Calculated properties

crystal  case  functional  result
product complex of the gas-phase protolysis MgCp2 + HCOOH → Mg(HCOO)Cp + CpH  2S+1 = 1  ωB97X-D3(BJ)  entropy at 298 K and 1 bar relative to the separated reactants -138.5 J/(mol K); total Hirshfeld charge on the first reactant's atoms 0.31 e
product complex (PC) for the abstraction Ti(CH3)Cl3(g) + OH(g) → Ti(CH2)Cl3(g) + H2O(g)  2S+1 = 2  ωB97X-D3(BJ)  entropy at 298 K and 1 bar relative to the separated reactants -125.8 J/(mol K); Ti-O distance (additional bond between the two reactants) 2.29 Å; Ti-O Mayer bond order (additional bond between the two reactants) 0.34; total Hirshfeld charge on the first reactant's atoms 0.00 e; net spin population on the first reactant's atoms 1.00
product complex (PC) for the abstraction Ta(CH3O)5(g) + NH2(g) → Ta(CH3O)4(HCHO)(g) + NH3(g)  2S+1 = 2  ωB97X-D3(BJ)  entropy at 298 K and 1 bar relative to the separated reactants -142.2 J/(mol K); Ta-N distance (additional bond between the two reactants) 2.37 Å; Ta-N Mayer bond order (additional bond between the two reactants) 0.42; total Hirshfeld charge on the first reactant's atoms -0.09 e; net spin population on the first reactant's atoms 0.98
intermediate in the gas-phase protonolysis reaction RhClF5 + HCl → RhCl2F4 + HF  quartet, whose only reacting bonds are the old Rh-F and the new H-F, off the path  ωB97X-D3(BJ)  entropy at 298 K and 1 bar relative to the separated reactants -125.9 J/(mol K); F-Cl distance (additional bond between the two reactants) 2.43 Å; F-Cl Mayer bond order (additional bond between the two reactants) 0.15; total Hirshfeld charge on the first reactant's atoms -0.22 e; net spin population on the first reactant's atoms 2.11
NbF2I3···HI precursor complex on the gas-phase protolysis pathway to NbFI4 + HF  2S+1 = 1  ωB97X-D3(BJ)  entropy at 298 K and 1 bar relative to the separated reactants -134.8 J/(mol K); total Hirshfeld charge on the first reactant's atoms -0.19 e
the reactant complex of the gas-phase protolysis VCl4 + HN(CH3)2 → V(N(CH3)2)Cl3 + HCl  doublet  ωB97X-D3(BJ)  entropy at 298 K and 1 bar relative to the separated reactants -170.0 J/(mol K); total Hirshfeld charge on the first reactant's atoms -0.23 e; net spin population on the first reactant's atoms 0.99
product complex of the gas-phase ligand exchange MoO2(acac)2 + AlCl3 → MoO2(acac)Cl + Al(acac)Cl2  singlet; acac: acetylacetonate  ωB97X-D3(BJ)  entropy at 298 K and 1 bar relative to the separated reactants -187.6 J/(mol K); Mo-Cl distance (additional bond between the two reactants) 2.79 Å; Mo-Cl Mayer bond order (additional bond between the two reactants) 0.42; O-Al distance (additional bond between the two reactants) 1.93 Å; O-Al Mayer bond order (additional bond between the two reactants) 0.55; total Hirshfeld charge on the first reactant's atoms 0.28 e
reactant complex of the gas-phase reaction Zr(N(CH3)2)4 + C6H5OH → Zr(OC6H5)(N(CH3)2)3 + HN(CH3)2  singlet; second reactant: a molecular model of a phenolic hydroxyl; surface modeled: an oxidised carbon mask, or a resist  ωB97X-D3(BJ)  entropy at 298 K and 1 bar relative to the separated reactants -188.8 J/(mol K); total Hirshfeld charge on the first reactant's atoms 0.06 e
the reactant complex of the gas-phase ligand exchange SiH2(CH3)(N(CH3)2) + Al(CH3)3 → SiH(CH3)2(N(CH3)2) + AlH(CH3)2  singlet  ωB97X-D3(BJ)  entropy at 298 K and 1 bar relative to the separated reactants -200.4 J/(mol K); N-Al distance (additional bond between the two reactants) 2.07 Å; N-Al Mayer bond order (additional bond between the two reactants) 0.42; total Hirshfeld charge on the first reactant's atoms 0.32 e
intermediate of the gas-phase reaction Hf(CH3)2Cp2 + Si(OH)3(Si(OH)3) → Hf(Si(OH)3)(CH3)Cp2 + Si(OH)3(CH3)  singlet, whose only reacting bonds are the old Si-Si and the new Si-C; second reactant: a molecular model of an oxygen vacancy, which is an Si-Si bond; surface modeled: silica  ωB97X-D3(BJ)  entropy at 298 K and 1 bar relative to the separated reactants -223.9 J/(mol K); Hf-O distance (shorter additional bond between the two reactants) 2.22 Å; Hf-O Mayer bond order (shorter additional bond between the two reactants) 0.40; Hf-O distance (longer additional bond between the two reactants) 2.23 Å; Hf-O Mayer bond order (longer additional bond between the two reactants) 0.51; total Hirshfeld charge on the first reactant's atoms 0.12 e
post-reaction complex for the gas-phase silyl transfer HfI4 + SiH2Cl2 → Hf(SiHCl2)I3 + HI  2S+1 = 1  ωB97X-D3(BJ)  entropy at 298 K and 1 bar relative to the separated reactants -146.4 J/(mol K); Hf-Cl distance (additional bond between the two reactants) 2.71 Å; Hf-Cl Mayer bond order (additional bond between the two reactants) 0.41; total Hirshfeld charge on the first reactant's atoms 0.01 e
the reactant complex of the gas-phase insertion AlH(CH3)2 + GeH2 → Al(GeH3)(CH3)2  singlet  ωB97X-D3(BJ)  entropy at 298 K and 1 bar relative to the separated reactants -170.2 J/(mol K); Al-H distance (additional bond between the two reactants) 1.76 Å; Al-H Mayer bond order (additional bond between the two reactants) 0.42; C-Ge distance (additional bond between the two reactants) 2.17 Å; C-Ge Mayer bond order (additional bond between the two reactants) 0.66; total Hirshfeld charge on the first reactant's atoms 0.05 e
entrance complex for the Nb(CH2)(CH3)2Cl2 + NH3 abstraction channel of the gas-phase Nb(CH3)3Cl2 + NH2 reaction  2S+1 = 2  ωB97X-D3(BJ)  entropy at 298 K and 1 bar relative to the separated reactants -145.9 J/(mol K); Nb-N distance (additional bond between the two reactants) 2.15 Å; Nb-N Mayer bond order (additional bond between the two reactants) 0.63; total Hirshfeld charge on the first reactant's atoms -0.12 e; net spin population on the first reactant's atoms 0.26
WO2Cl2···CH3CH2OH precursor complex on the gas-phase protolysis pathway to WO2(CH3CH2O)Cl + HCl  2S+1 = 1  ωB97X-D3(BJ)  entropy at 298 K and 1 bar relative to the separated reactants -167.7 J/(mol K); total Hirshfeld charge on the first reactant's atoms -0.26 e
reactant complex of the gas-phase reaction Hf(CH3O)(MeCp)2(CH3) + B(OH)(OSiH3)2 → Hf(OB(OSiH3)2)(CH3O)(MeCp)2 + CH4  singlet; second reactant: a molecular model of boron's hydroxyl; surface modeled: silica  ωB97X-D3(BJ)  entropy at 298 K and 1 bar relative to the separated reactants -238.8 J/(mol K); O-B distance (additional bond between the two reactants) 1.50 Å; O-B Mayer bond order (additional bond between the two reactants) 0.78; total Hirshfeld charge on the first reactant's atoms 0.24 e
prereaction complex for the ligand exchange Nb(CH3)2Cl3(g) + Al(CH3)3(g) → Nb(CH3)3Cl2(g) + Al(CH3)2Cl(g)  2S+1 = 1  ωB97X-D3(BJ)  entropy at 298 K and 1 bar relative to the separated reactants -161.3 J/(mol K); total Hirshfeld charge on the first reactant's atoms 0.23 e